First-principles data

| Compound | Space group | Case | Functional | Remark | Result |
|---|---|---|---|---|---|
| amorphous InGaZnO4 of low density (5.53 g/cm³) | - | Zn atom (neighbours O at 1.94, 1.94 and 2.09 Å; H at 1.62 Å; nearest metal Zn at 2.85 Å; 1.62 Å from the defect) at interstitial H (charge -1; as H on metal; nearest metals Zn at 1.6 Å, Zn at 1.7 Å, In at 3.2 Å, In at 3.4 Å and Zn at 3.4 Å) | LAK on r2SCAN geometries | such values missed their lab check; a learned potential made the glass; usually not the lowest form at this charge | C_Q(⁶⁷Zn) 38.6 MHz; quadrupolar asymmetry parameter ηQ 0.30 |
| oxygen transfer from adsorbed MoO2I2 to the Si-terminated (10-11) surface of hexagonal MoSi2 to form adsorbed MoOI2 | - | - | harmonic transition-state theory on r2SCAN+rVV10//rev-vdW-DF2 | the same calculation in rev-vdW-DF2 missed its lab check on barriers; it probably has a faster way to split | base-10 logarithm of the forward reaction rate constant in s⁻¹ at 200 °C 4.9; base-10 logarithm of the forward reaction rate constant in s⁻¹ at 300 °C 6.4; base-10 logarithm of the forward reaction rate constant in s⁻¹ at 400 °C 7.4; log10 of the backward rate constant in site⁻¹ s⁻¹ at 300 °C and unit coverages 1.8; log₁₀ of the surface reaction probability per collision from the gas phase at 300 °C 0.0 |
| 0.50 ML O/Mo(110) in the (2×1) phase (3-fold hollow sites) | - | reaction aniline → C6H6N* + H* (by C-H scission, on the surface's metal atoms), 1.12 nm² supercell | rev-vdW-DF2//r2SCAN+rVV10 | not checked against measurements | energy of the adsorbed products relative to the separated reactants, with surface annealing -0.96 eV |
| germanium (100) surface, 2×1 dimer reconstruction, with one hydrogen atom on each dimer atom | - | reaction SnCl4 → SnCl3* + Cl*, supercell area 1.28 nm², p_gas = 10 Pa | transition-state theory on optB88-vdW//r2SCAN+rVV10 | r2SCAN+rVV10 missed its lab check on sticking probabilities; a lower path may exist; with estimated vibrations | log10(net TOF / s⁻¹) at 150 °C, without competing reactions -8.9; log10(net TOF / s⁻¹) at 250 °C, without competing reactions -7.1; log10(net TOF / s⁻¹) at 350 °C, without competing reactions -6.0; log10(net TOF / s⁻¹) at 450 °C, without competing reactions -6.3 |
| perovskite-phase BaZrO3 | - | (110) film at +2% biaxial strain, space group Ibam, pseudocubic axes a ≤ b, single domain at 0 K and fixed strain | DFT-LDA | not checked against measurements | large-signal out-of-plane permittivity over ±1 MV/cm 45.8; out-of-plane ΔP at 1 MV/cm 3.97 μC cm⁻²; out-of-plane Wst at 1 MV/cm 1.99 J/cm³ |
| BPSG (Si28B6P4O75 model, Si:B:P = 14:3:2) | - | reaction P=O + NH3 → P(NH2)-OH of one molecule with one P=O bond, at one 1.46 Å bond picked for a low product, with the attacked P bonded to 4 O, and the double bond's O to 1 P | transition-state theory on r2SCAN+rVV10 | not checked against measurements; the glass is a bond-switching model; other bonds change too; may be several orders of magnitude too high; includes the molecule's move from another atom, where it may react more easily; no tunnelling or back reaction | intrinsic rate constant at 25 °C with the molecule in place at the bond (log10 of the value in s⁻¹) -42.2 |
| H interstitial in amorphous In-Ga-Zn-O (In:Ga:Zn = 3:2:1) | - | 174-atom model no. 8, EF = E_CBM, chemical potential from ½H2 | HISS | a learned potential made the glass; not checked against measurements | E_form (q = +1, most stable site) -0.61 eV; E_form at the most stable site (q = -1, hydride only for q = -1) -0.01 eV |
| one added water molecule (whole or as two hydroxyls) in amorphous In-Ga-Zn oxide (In:Ga:Zn = 5:1:3) | - | at a site beside a void where it rests at charge 0 as two hydroxyls, with O bonded to Zn at 1.93 Å, In at 2.14 Å, and O bonded to In at 2.18 Å, Zn at 2.22 Å, In at 2.25 Å | r²SCAN | a learned potential made the glass; not checked against measurements, and a related check on crystals missed; one site in one model | energy change on splitting the molecule into two hydroxyl groups -0.32 eV |
| fragmentation of gaseous IrF2Cl2⁺ to IrF2Cl⁺ and a neutral Cl atom | - | - | ωB97M-V//ωB97X-D3(BJ) | not checked against measurements; a ground state's spin is unsure | dissociation energy (T = 0 K) 2.21 eV |
| cubic gallium(III) arsenide | - | Sn on the As site, in the q = -1 charge state | HSE | - | onsite force constant Φii of the tin atom along any direction 12.6 eV/Å² |
| Al2O3 (amorphous, 7.2 surface F per nm²) | - | O atom (bonded to H and C, and to Al of the surface) of intact adsorbed MeOH, θ = 0.90 nm⁻² | PBEsol ΔSCF on r2SCAN+rVV10 geometries | not checked against measurements; one small patch, and a learned potential made the glass; the surface is metastable, as it has a lower form | O 1s core-level shift relative to O bonded to H and C in gas-phase methanol 2.24 eV |
| cyclo[CH(SiH2)CHCHCHCH]* -> (Cp)* + SiH2* on Si-terminated NbSi2(10-12) | - | - | harmonic transition-state theory on RPBE//rev-vdW-DF2 | - | base-10 logarithm of the forward reaction rate constant in s⁻¹ at 200 °C 5.3; base-10 logarithm of the forward reaction rate constant in s⁻¹ at 300 °C 6.9; base-10 logarithm of the forward reaction rate constant in s⁻¹ at 400 °C 8.0; log10 of the backward rate constant in site⁻¹ s⁻¹ at 300 °C and unit coverages 4.7 |
| amorphous multicomponent oxide with In, Ga and Zn cations in a mole ratio of 1:1:4 | - | Ga atom (bonded to 4 O; 3.44 Å from the defect) at interstitial H (charge -1; as a hydroxyl; nearest metals Zn at 2.4 Å, Zn at 2.4 Å, Ga at 3.1 Å, In at 3.4 Å and Ga at 3.4 Å) | HSE06 on r2SCAN geometries | such values missed their lab check; a learned potential made the glass; metals trap two of the electrons, and in HSE06 such forms are almost never as stable as charge +1 | nuclear quadrupole coupling constant C_Q of ⁷¹Ga 26.5 MHz |
| adsorbed SiCl2 on Sc–Si-terminated ScSi(010) (lattice constants ordered c < a < b) | - | - | RPBE//rev-vdW-DF2 | the same calculation in rev-vdW-DF2 missed its lab check on binding energies | harmonic ΔG_ads at 200 °C, 10 Pa -1.11 eV; harmonic ΔG_ads at 300 °C, 10 Pa -0.86 eV; harmonic ΔG_ads at 400 °C, 10 Pa -0.61 eV |
| absorbed moisture (a single H2O, molecular or as two -OH groups) in amorphous indium-gallium-zinc oxide with a metal atom ratio of 2:1:2 | - | at a site beside a void where it rests at charge 0 as two hydroxyls, with O bonded to In at 2.19 Å, Zn at 2.24 Å, In at 2.28 Å, and O bonded to Zn at 2.07 Å, Zn at 2.15 Å, In at 2.23 Å | HISS | a learned potential made the glass; not checked against measurements, and a related check on crystals missed; one site in one model | energy change on splitting the molecule into two hydroxyl groups 0.00 eV |
| diamond cubic Si | Fd-3m | C on Si's site next to interstitial H, charge -1, atom: Si with 1 C at 1.96 Å and 3 Si at 2.34 to 2.41 Å, 2.0 Å from the defect | PBEsol ΔSCF on r2SCAN geometries | such values missed their lab check; one k-point can split like atoms by about 0.3 eV; the frozen core may make Si's shifts 10 to 20% too large | Si 2p BE shift vs. pristine crystal 0.19 eV |
| wurtzite aluminum nitride | P63mc, no. 186 | Pb on the Al site, charge state +1, free-carrier scattering neglected, directionally averaged | r2SCAN + T-matrix and Boltzmann transport | this method missed its lab check on dopants that give free carriers; the defect's scattering is probably a little low | defect density threshold for 10% suppression of κph at room temperature 1.3e+18 per cm³; defect density threshold for 50% suppression of κph at room temperature 3.9e+19 per cm³ |
| amorphous Al2O3 between Pt(111) electrodes | - | Pt atom (bonded to 12 Pt at 2.71 to 2.83 Å; 4.5 Å into the electrode from the electrode's outer plane) in a stack | PBEsol ΔSCF on r2SCAN geometries | atoms' shifts narrowly missed their lab check; one small model of the interface | Pt 4f CLS vs. mean BE inside the electrode 0.02 eV; initial-state Pt 4f binding-energy shift with respect to the average line position in the electrode interior 0.02 eV; screening part of the Pt 4f XPS chemical shift, measured from the mean peak position inside the electrode 0.00 eV |
| F on O's site in amorphous In-Ga-Zn oxide (In:Ga:Zn = 10:1:1) | - | mean over 3 sites with 3 In around the replaced O | HSE | a learned potential made the glass; not checked against measurements | energy of reaction of ½F2 with the oxygen vacancy of charge +2 to give a filled site of charge +1 (Fermi level at the bottom of the conduction band, negative if energetically favourable) -4.30 eV |
| HfO2/SiO2 bilayer on (001)-oriented Si0.75Ge0.25 epitaxially strained to the Si lattice | - | O atom (bonded to 2 Si at 1.63 Å with an angle of 134°; 2.9 Å into the amorphous SiO2 from the Si0.75Ge0.25/SiO2 interface at the channel's upper face) in a stack | r2SCAN ΔSCF on HSE06 geometries | atoms' shifts narrowly missed their lab check; one small model of the interface; the alloy is an ordered stand-in | O 1s core-electron binding-energy shift ΔEb against the interior average of the amorphous SiO2 on the top face of the channel 0.01 eV |
| aqueous-phase [La(C2H6O7P2)(H2O)6]+ | - | square antiprismatic, singlet, ligand bound by 2 phosphoryl O, protonated at alcohol O and phosphoryl O ×2; ligand, in any protonation state: 1-hydroxyethane-1,1-diphosphonate | B3LYP-D4/C-PCM with no outer waters | - | shortest bond length from La to the ligand's phosphoryl O 2.477 Å; longest bond length from La to the ligand's phosphoryl O 2.489 Å; d_min(La–OH2) 2.651 Å; longest La–O(H2O) bond 2.664 Å |
| β-gallium(III) oxide | - | N on the O site, charge 0, spin 1/2, on the O site with 3 Ga at a mean 1.87 Å, about Cs symmetry, nucleus: Ga with 6 O at 1.94 to 2.09 Å, 3.47 Å from the atom with the most spin | HSE | - | ⁶⁹Ga quadrupole coupling constant 10.3 MHz; electric field gradient asymmetry parameter 0.42; local spin population from Voronoi analysis -0.001 electrons |
| Sn4 cluster on W(110) | - | unreacted with the surface | r2SCAN+rVV10 | this method missed its lab check | energy of the heaped or upright form less the flat-lying form 1.67 eV |
| dissociative electron ionisation of isolated MnBr(CO) (products: MnBr, CO⁺, 2 e⁻) | - | - | ωB97M-V//ωB97X-D3(BJ) | not checked against measurements; unsure, as CCSD(T) disagrees | thermodynamic threshold energy at 0 K 14.82 eV |
| solid CoCl2 | R-3m | etch reaction CoCl2(s) + NH3(g) → CoCl2(NH3)(g) | RPBE//r2SCAN+rVV10 | only r2SCAN+rVV10 has a lab check's verdict | ΔE_rxn per atom removed (overall reaction) -0.13 eV |
| amorphous SiO2 with 4.1 Si-CH3 per nm² | - | band of the Si-C stretch of CH3 bonded to Si (mixed with the motion of the slab's own bonds; 4 modes per cell), cell area 1.5 nm² | rev-vdW-DF2 | one small patch, and a learned potential made the glass | average bond length for the stretching mode 1.852 Å |
| elementary step CH3CH2NHCH3* + * → CH3CHNHCH3* + H* on Ru(10-15) | - | - | rev-vdW-DF2 | this method missed its lab check | intrinsic activation energy of the surface step, from the adsorbed reactant 0.44 eV; energy of the activated complex relative to the reactant in the gas phase -1.33 eV |
| α-SnO | P4/nmm | Ru on Sn's site | DD-RSH-CAM | - | minimum Ru–O interatomic distance in charge state 0 2.02 Å; magnitude of the Ru displacement from its lattice site for defect charge 0 0.62 Å |
| monoclinic hafnia | - | W on the Hf site, spin-polarized, total moment 2 μB at charge state -2 and 1 μB at charge state -3, not the lowest-energy structure but a metastable one at charge state -2 | r²SCAN | one charge is never the lowest (negative U); the same atoms are lower as another defect; the carrier changes its orbital on the way; one vibration describes it poorly; such barriers missed their lab check, and real ones can be far lower | classical electron capture barrier at charge -2 from the configuration coordinate diagram 0.41 eV |
| dissociative electron ionisation of isolated Ti(SH)3 (products: Ti(SH)2, SH⁺, 2 e⁻) | - | - | CCSD(T)//ωB97X-D3(BJ) | not checked against measurements | thermodynamic threshold energy at 0 K 13.85 eV |
| the reaction Zn(C2H5)* + H* → Zn* + C2H6* on Cu(111) | - | - | rev-vdW-DF2 | this method missed its lab check | reaction barrier referenced to the separately adsorbed reactants 1.45 eV |
| TiSi2 | Fddd | C54 structure, axes b < a < c, in shear on (011) along [0-11], other stresses relaxed | RPBE | the same calculation in r2SCAN missed its lab check | τ_ideal (true shear stress, first peak) 18.6 GPa |